Calculated properties

BeMgSn₂P₄ (space group I4̄2m); LDA; mean electron effective mass 0.15 electron masses